At the ωB97M-V//ωB97X-D3(BJ) level, gaseous Ir(O2CH)3 (name: tris(formato)iridium) shows an Ir 5d weight in the hole orbital created by vertical ionization of 80 %, an O 2p weight in the hole orbital created by vertical ionization of 15 % and a r.m.s. radius of the orbital that loses an electron on vertical ionisation of 1.3 Å.

At the HSE06 on r2SCAN geometries level, an O atom (bonded to 3 Zn; to 4 Zn without the defect; 1.72 Å from the defect) at interstitial H (charge +1; as a hydroxyl; nearest metals Zn at 2.5 Å, Zn at 2.5 Å, Zn at 2.5 Å, Zn at 2.6 Å and Zn at 2.7 Å) in amorphous indium zinc oxide with an atomic In:Zn ratio of 1:3 (remark: such values missed their lab check; a learned potential made the glass) shows a ¹⁷O quadrupole coupling C_Q (eQV_zz/h) of 3.39 MHz.

According to r²SCAN, an In atom (bonded to 5 O; 3.89 Å from the defect) at an O vacancy holding two H (charge +2; as one H on metal and a hydroxyl; the missing O was bonded to 1 In, 1 Ga and 1 Zn; nearest metals Zn at 1.9 Å, In at 2.1 Å, Ga at 2.7 Å, Zn at 3.4 Å and Zn at 3.4 Å) in low-density amorphous structure of InGaZnO4 at 5.53 grams per cubic centimetre (remark: not checked against measurements; a learned potential made the glass; without the cell's charged background, about 0.2 eV higher per unit of positive charge; with the core hole its sign may differ) has an In 1s binding energy shift without final-state effects, relative to the In average in the defect-free film of 0.10 eV and an In 1s binding energy shift in the initial-state approximation, relative to the same atom without the defect of 0.10 eV.

According to PBE0-D3(BJ)//ωB97X-D3(BJ), gaseous GaBr3 (name: gallium tribromide) has an ionization energy without geometry relaxation of 10.44 eV.

According to scalar-relativistic r2SCAN, the isolated neutral Zn–La diatomic system (lowest electronic state found) has an energy gap between the two lowest electronic configurations found at 0.4 Å of 0.53 eV, an energy gap between the two lowest electronic configurations found at 0.45 Å of 0.16 eV, an energy gap between the two lowest electronic configurations found at 0.5 Å of 0.88 eV, an energy gap between the two lowest electronic configurations found at 0.6 Å of 0.25 eV, an energy gap between the two lowest electronic configurations found at 0.7 Å of 0.07 eV and an energy gap between the two lowest electronic configurations found at 0.8 Å of 0.62 eV.

According to r2SCAN+rVV10, the reaction Si-O + HF → Si-F + H-O of one molecule with one Si-O bond in organosilicate glass (SiCOH) with CH2 as a quarter of its bridges (modelled as Si32C16O48H32) (at one 1.62 Å bond picked as typical, with the attacked Si bonded to 4 O, and the leaving O to 2 Si at an angle of 144° to the bond, with the molecule beside it, before it reacts) (remark: the glass is a bond-switching model) has a partial charge of the attacked silicon from Bader analysis of 3.26 e, a net atomic charge of the leaving O from Bader analysis of -1.63 e, a q_Bader(F of the molecule) of -0.80 e and a net atomic charge of the transferred H from Bader analysis of 0.75 e.

According to r2SCAN+rVV10, wurtzite AlN with La on 8.33% of the cation sites, with the dopants confined to every second basal plane (stress-free, Al44La4N48 cell, uniform polarization reversal through the layered hexagonal structure) (remark: this method missed its lab check; real films switch at far lower fields) has an intrinsic coercive field from the maximum slope of the switching path, forward of 45.7 MV/cm and an intrinsic coercive field from max. dE/dP along the path, backward switching of 45.8 MV/cm.

According to r2SCAN-D4//ωB97X-D3(BJ), the product complex of the gas-phase protolysis CoCp2 + HI → CoCpI + CpH (doublet) (remark: not checked against measurements) has a relative enthalpy ΔH at 298 K (isolated reactants taken as zero) of -55.3 kJ/mol.